Calculated properties

Calculations on C on Si's site next to Cl on C's site in 4H-SiC [P63mc] (on the hexagonal site of C and the quasi-cubic site of Si, net spin 1 μB at charge +2 and 0 μB at charge +1, in a metastable form at charge +2) with r²SCAN (remark: this method missed its lab check) yield a (2+/+) level relative to the valence band maximum of 1.61 eV and a (2+/+) level's depth below the conduction band minimum of 1.00 eV.
With HSE06-D3(BJ)//r2SCAN+rVV10, we obtain for the ligand transfer F* + SiBr4 → Br* + SiFBr3, which hands Br to a top Al atom (originally bonded to 4 F and 2 O) on AlOF in amorphous form (1.39 nm² slab cell) (remark: not checked against measurements; includes a rearrangement after desorption; one site of one small amorphous model; the starting site has a lower form) a desorption energy of the product molecule of -0.14 eV.
With rev-vdW-DF2, we obtain for Si$_2$H$_6$ on the mixed silicon/titanium-terminated Ti$_5$Si$_3$ (0001) surface (remark: this method missed its lab check on binding energies; the program warned about an electronic state) a G$_{ads}$ (harmonic), 10 Pa, 200 °C of -1.31 eV, a G$_{ads}$ (harmonic), 10 Pa, 300 °C of -1.06 eV and a G$_{ads}$ (harmonic), 10 Pa, 400 °C of -0.81 eV.
Calculations on an O atom (bonded to 3 Ga; 2.64 Å from the defect) at interstitial H (charge -1; as H on metal; nearest metals Ga at 1.6 Å, Ga at 2.5 Å, Ga at 3.0 Å, Ga at 3.2 Å and Ga at 3.3 Å) in amorphous form of Ga$_2$O$_3$ with LAK on r2SCAN geometries (remark: such values missed their lab check; a learned potential made the glass; usually not the lowest form at this charge; includes a lasting rearrangement of the glass) yield a ¹⁷O C_Q of 4.74 MHz.
With PBEsol ΔSCF on r2SCAN+rVV10 geometries, we obtain for an N atom (in C6H19AlN3; bonded to 2 C and Al) of reacted Al(NMe2)3 (turned into C6H19AlN3 (with H from the slab, on Hf and O)) on amorphous HfO2 with 6.7 OH per nm² (coverage 0.84 per nm²) (remark: its lab check passed, but had no case like this; one small patch, and a learned potential made the glass; other products may be lower) an E$_B$(N 1s) (adsorbate-free surface E$_{vac}$ = 0, calibrated to one experimental line) of 403.30 eV.
Calculations on tetragonal (P42/nmc) Hf$_{0.5}$Zr$_{0.5}$O$_2$ doped with 12.5 at.% Ti (cation basis) (epitaxial constraint: polar phase (111), biaxial strain +2%, orientation of lowest energy for this phase, 1 SQS, Hf$_{14}$Zr$_{14}$Ti$_4$O$_{64}$) with DFT-LDA (remark: not checked against measurements; the tetragonal cell is distorted, and is tetragonal only on average) yield a theoretical energy gap (counting any defect levels) of 3.08 eV.
With optB88-vdW//rev-vdW-DF2, we obtain for the reaction SiH$_2$I$_2$* → SiH$_2$I* + I* on Co/Si-terminated CoSi(100) precovered with 5.1 I per nm² (slab cell with a surface area of 1.17 nm²) (remark: the same calculation in rev-vdW-DF2 missed its lab check on clean surfaces' barriers; the layer rearranges into a higher form than its reference, and a lower one may exist; the search may have missed a lower arrangement of the layer; only an estimate, as no saddle converged) a reverse E$_a$ relative to isolated adsorbed products of 0.31 eV.
With LAK on r2SCAN geometries, we obtain for an O atom (bonded to 2 In and 1 Ga; 3.73 Å from the defect) at an O vacancy holding two H (charge 0; as two H on metals; the missing O was bonded to 3 Ga; nearest metals Ga at 1.6 Å, Ga at 2.1 Å, Ga at 2.4 Å, In at 3.3 Å and Ga at 3.4 Å) in amorphous In-Ga oxide (In:Ga = 1:1) (remark: such values missed their lab check; a learned potential made the glass; includes a lasting rearrangement of the glass) a ¹⁷O C_Q of 4.37 MHz.
With r2SCAN+rVV10, we obtain for a free-standing ZrO$_2$ slab (parent phase: monoclinic P21/c, orientation: (001), cation layers: 6) (2×1 cell, bare, 1 Al on Zr sites and 1 F on O sites per 54 Å² cell, dopants in the second cation layer) (remark: not checked against measurements) an Al solution energy with corundum Al2O3 and HF as sources and monoclinic ZrO$_2$ and H$_2$O as sinks of -0.396 eV per Al and a change in E$_{vac}$(dopant side) − E$_{vac}$(far side) due to doping of -0.04 eV.
Calculations on an ordered monolayer of the phosphonic acid C18H39O3P (R-PO(OH)2 → RPO3* + H2, R = octadecyl) on bare Al(111) (4.15 molecules per nm², 2 per cell) with rev-vdW-DF2 yield a number of tail bonds in the gauche conformation of 0 per cell, a ⟨N$_{bonds}$⟩ (molecule–surface) of 3 per molecule and an average O–Al bond length (molecule–surface) of 1.86 Å.
With r2SCAN ΔSCF on r2SCAN+rVV10 geometries, we obtain for a B atom (in BCl2; bonded to 2 Cl, and to 2 O of the surface) of reacted BCl3 (split into BCl2 (on O) and Cl (on Al)) on α-Al$_2$O$_3$(0001) after hydroxylation, with 5.1 OH/nm² in terminal and 5.1 OH/nm² in bridging positions (surface coverage 0.73 nm⁻²) (remark: its lab check passed, but had no case like this; other products may be lower) an E$_B$(B 1s) (adsorbate-free surface E$_{vac}$ = 0, calibrated to one experimental line) of 198.84 eV.
Calculations on Si diffusion along the Σ7 (321)[-111] symmetric tilt grain boundary in fcc Ir with r²SCAN (remark: this method missed its lab check) yield a Si_Ir–V_Ir pair migration barrier along [$\bar{1}$11] of 1.30 eV, a Si_Ir–V_Ir pair migration barrier along [1$\bar{4}$5] of 1.42 eV, a Si interstitial(cy) migration barrier along [$\bar{1}$11] of 2.32 eV and a Si interstitial(cy) migration barrier along [1$\bar{4}$5] of 2.72 eV.
With RPBE on rescaled r2SCAN geometries, we obtain for an unsupported 1.86-nm-thick nanosheet with (0001) faces, made of Ti [P6$_3$/mmc] (8-atomic-layer-thick film) (remark: not checked against measurements) an E − E$_{bulk}$ per atom at 0 K of 0.213 eV atom⁻¹ and an effective surface energy γ$_{eff}$ at 0 K (excess energy per nominal area) of 1.79 J m⁻².
With harmonic transition-state theory on RPBE//rev-vdW-DF2, we obtain for H transfer to the surface (Si$_3$H$_8$* → SiH$_3$SiH$_2$SiH$_2$* + H*) on the Si-terminated (112) slab of tetragonal MoSi$_2$ with a preadsorbed I layer of 5.6 atoms nm⁻² (slab cell with a surface area of 1.24 nm²) (remark: the barrier may be far too high, as the path may not begin at the reactant's lowest pose; the surface itself rearranges; the layer rearranges into a higher form than its reference, and a lower one may exist; the search may have missed a lower arrangement of the layer) a base-10 logarithm of the reaction probability per incident gas molecule at 300 °C, if not blocked by the layer of -26.5.
Calculations on the gas-phase conversion of HfCl$_3$I to HfCl$_2$I$_2$ via protonolysis by HI with release of HCl with PBE0-D3(BJ)//ωB97X-D3(BJ) (remark: the same calculation in ωB97M-V missed its lab check on transition metals' reaction enthalpies) yield a 298 K reaction enthalpy of 13.0 kJ/mol.
With r2SCAN ΔSCF on r2SCAN+rVV10 geometries, we obtain for an F atom (bonded to Mo; one of 2 alike) of intact adsorbed MoF6 on bare MgO(100) (coverage 0.71 per nm²) (remark: not checked against measurements; a bond of the surface opens) an initial-state contribution to the F 1s core-level shift relative to F bonded to Mo in gas-phase MoF$_6$ of -2.22 eV.
Calculations on the aqueous cleavage of the Si-O bond of Si-OH at a corner of the cage Si4O6, whose other corners bear H (a cluster model of SiO2) by F⁻ (1 M etchant, 3 more waters treated explicitly, associative channel) with ωB97M-V/SMD//B3LYP-D4 (remark: this method missed its lab check; a lower path may exist) yield a gas-phase electronic contribution to the activation free energy at 25 °C of 167.5 kJ/mol, a continuum solvation contribution to the Gibbs energy of activation at 25 °C of -40.6 kJ/mol, a ZPE contribution to ΔG‡ at 25 °C of -13.0 kJ/mol, a thermal correction to ΔH‡ at 25 °C (ZPE not included) of 1.0 kJ/mol and a contribution of the entropy of activation to ΔG‡ at 25 °C (−TΔS‡) of -4.5 kJ/mol.
With r²SCAN, we obtain for a Ga dangling bond (backed by three N) with added SH near the interface of Al2SiO5 on GaN(0001) (0.8 Å deep in GaN, interface 1, Ga-face (0001) GaN/Al$_2$SiO$_5$) (remark: one site in one model; the passivant also bonds to other atoms; its depth differs with its charge; this method missed its lab check) a length of the S-H bond, charge +2 of 1.359 Å, a ν̃_harm(S-H), charge state +2 of 2528 cm^-1, an anharmonic sulfur-hydrogen stretching wavenumber, charge +2 of 2419 cm^-1, a harmonic S–deuterium stretch wavenumber, q = +2 of 1815 cm^-1 and a S-D stretch frequency including anharmonicity, defect charge +2 of 1759 cm^-1.
With harmonic transition-state theory on rev-vdW-DF2, we obtain for the reaction Si3H8* → SiH3SiH2* + SiH3* on Si-terminated CoSi2(111) precovered with 3.6 CO per nm² (1.12 nm² cell) (remark: this method missed its lab check on clean surfaces' barriers; an adsorbed state may be short-lived) a log10 k$_b$ (s⁻¹ per site, unit coverages) at 300 °C of -2.8.
Calculations on the third transition state in the aqueous cleavage of the Si-O bond of Si(OSiH3)(OH)F-OSiH3 (a cluster model of SiO2) by H2F3⁻ (3 further explicit waters, etchant at 1 mol/L, associative path; at this point: Si-O breaks) with ωB97M-V/SMD//B3LYP-D4 yield a Wiberg bond index of the Si–O bond to the leaving group of 0.21, an intrinsic atomic orbital (IAO) charge on the Si center of 2.00 e and a net atomic charge of the leaving O from IAO population analysis of -0.88 e.
With HSE, we obtain for an O vacancy with added F near the interface of SiO$_2$ on Si$_{0.5}$Ge$_{0.5}$(001) strained to Si (0.3 Å from interface 1 on the Si$_{0.5}$Ge$_{0.5}$ side) (remark: one site in one model) a total spin magnetisation in charge state 0 of 1 Bohr magnetons, a d$_{min}$ of the F atom (bond to Si, q = 0) of 1.607 Å, an IAO charge of the F atom, charge state 0 of -0.53 e and a maximum Hirshfeld spin moment on a single atom (Si), charge state 0 of 0.48 Bohr magnetons.
With PBEsol on rescaled r2SCAN geometries, we obtain for an unsupported 1.06-nm-thick nanosheet with (100) faces, made of TiN [Fm$\bar{3}$m] (5 layers of atoms, upper face decorated with ordered chlorine adatoms at an areal density of 5.6 nm⁻²) (remark: not checked against measurements) an E$_{ads}$ per Cl atom (vs. ½ Cl$_2$, negative = exothermic, ZPE excluded) of -1.99 eV.
With r2SCAN+rVV10//rev-vdW-DF2, we obtain for the reaction of adsorbed RhCl(PF₃)₂ with adsorbed Al(CH₃)₂ to form adsorbed Al(CH₃)₂Cl and Rh(PF₃)₂ on Rh(100) (remark: this method puts whole depositions too far uphill; a bond is so stretched that an adsorbate may be little more than its pieces; a ligand is bound by another atom than usual) a reaction energy E$_{rxn}$, non-interacting separate adsorbates of -0.25 eV.
Calculations on the Si interstitial ($\mathrm{Si_{i}}$) in ordered Sc$_{0.125}$Al$_{0.875}$N [Cm] (alloy with an ordered atomic arrangement) with r2SCAN with HSE06 band edges (remark: a lower state may be missing; an unsure finite-size correction; the host's gap may be too narrow) yield a (2+/0) level relative to the valence band maximum of 3.67 eV and a (2+/0) level's depth below the conduction band minimum of 1.68 eV.
Calculations on HI on F/Mo(110) at an F precoverage of 10.7 atoms/nm² (slab cell with a surface area of 1.12 nm²) with RPBE//rev-vdW-DF2 (remark: the same calculation in rev-vdW-DF2 missed its lab check on clean surfaces; an adsorbed state may be short-lived; the layer has a lower arrangement that the search missed) yield a ΔE$_{ads}$ (negative for stable adsorption) of 0.10 eV and an adsorption energy relative to that on the clean surface (positive = destabilized) of 0.42 eV.
With HSE, we obtain for V_In + 3 H near the a-HfO$_2$/a-In$_2$O$_3$ interface (a-In$_2$O$_3$ side of interface 1, d = 3.0 Å) (remark: one site in one model; a metastable level; the glass itself may hold the carrier; this method missed its lab check) a (+3/+2) charge transition level above the VBM of amorphous In$_2$O$_3$ of 0.68 eV and a (+1/0) charge transition level above the VBM of amorphous In$_2$O$_3$ of 0.72 eV.
Calculations on an ordered monolayer of C6H6O (R-OH → RO* + H*, R = phenyl, H* on a surface anion) on clean rutile TiO$_2$(110) (coverage 2.61 molecules nm⁻², 1 per surface cell) with optB88-vdW on rev-vdW-DF2 geometries (remark: not checked against measurements; sensitive to the slab's thickness) yield a grafting energy per molecule from the vapour onto the ungrafted surface (favourable when negative) of -1.68 eV.
Calculations on cobalt cluster containing 2 atoms on alpha-cristobalite SiO$_2$(101), single silanol density 4.9 per nm² (unreacted with the surface) with rev-vdW-DF2 (remark: the same calculation in r2SCAN+rVV10 missed its lab check; may include a change of the surface itself) yield an energy of the heaped or upright form relative to the flat-lying form of -0.23 eV.
Calculations on diffusion of the pair of substitutional Mn and a vacancy on Al sites along the Σ5 (310)[001] symmetric tilt grain boundary in L12 Al3Sc with RPBE (remark: not checked against measurements) yield a migration barrier along [001] of 1.81 eV, a migration barrier along [1$\bar{3}$0] of 3.20 eV, a lowest-direction migration energy relative to bulk of 0.73 eV and a migration barrier in the easiest direction minus the bulk's, plus the segregation energy of -1.31 eV.
Calculations on the aqueous cleavage of the Mo-O bond of MoO2(OH)-OMoO2OH (a cluster model of MoO3) by HF2⁻ with NH4⁺ (3 further explicit waters, etchant at 1 mol/L, its parts already together, a path on which the metal first binds the new group) with LC-ωPBE-D3(BJ)/SMD//B3LYP-D4 (remark: this method missed its lab check; the change with temperature is unreliable; a lower path may exist; the metal has fewer neighbors than in many solids, so may react far more easily than its film; the metal may hold too few waters; ωB97M-V's barriers on metals are below measured ones; forms with a further bridge, which can be much lower, were left out) yield a log10 of the Eyring rate constant per bond (s⁻¹) at 80 °C and 1 M preassociated etchant of 6.6.
Calculations on a Ge dopant on a Mg site (GeMg) in ordered Mg$_{0.125}$Zn$_{0.875}$Se [F$\bar{4}$3m] (alloy with an ordered atomic arrangement) with r²SCAN yield a r$_{min}$(Ge–Se), charge state q = +2 of 2.41 Å, a Ge dopant offset from the lattice site at q = +2 of 0.01 Å, a r$_{min}$(Ge–Se), charge state q = 0 of 2.64 Å and a Ge dopant offset from the lattice site at q = 0 of 0.21 Å.
Calculations on the etch step (*Ge)2(*GeCl)SiCl + Cl2(g) → (*Ge)2SiCl2 + *GeCl2 (Cl2 breaking the Si-Ge dimer bond) on Si0.5Ge0.5(100)-(2×1), with one Cl on each dimer atom (at the Si that starts bonded to Cl at 2.04, Ge at 2.38, Ge at 2.39 and Ge at 2.46 Å, whose 2.46 Å bond breaks, 1.22 nm² cell) with HSE06-D3(BJ)//r2SCAN+rVV10 (remark: not checked against measurements; one random arrangement of the alloy) yield a reactant adsorption energy (negative if bound) of -0.21 eV and a reaction energy from separated reactants to product of -1.57 eV.